Simulation summary

PBEsol run on TaMoCo4 (No. 12), neutral antisite tantalum on the cobalt sublattice (site 3 of 3), 36-atom cell, from the pure elements (remark: doubtful: it relaxed to a cell whose proportions differ from the given one's by over 8%) finished: formation energy = 0.08 eV
r2SCAN+rVV10 run on CuAl2-type FeGe2, tin substituting for germanium, 1 in 16 finished: near-Fermi-level density of states (DOS, window half-width ≈ 0.4 eV) = 0.403 states/eV per atom, spin polarisation near the Fermi level = -6.34 %, total magnetization of the cell = 13.69 μ_B, largest local magnetic moment (spin contribution) = 2.052 μ_B
AM05 run on MnPdAl2 (No. 123), neutral antisite aluminum on the manganese sublattice, 32-atom cell, from the pure elements (remark: doubtful: it includes the strain energy of another functional's geometry) finished: formation energy = 0.37 eV
r2SCAN+D3(BJ) run on V2MoSi (Ama2), (110) surface, 3.8 Å film finished: near-Fermi-level density of states (DOS, window half-width ≈ 0.2 eV) = 0.976 states/eV per atom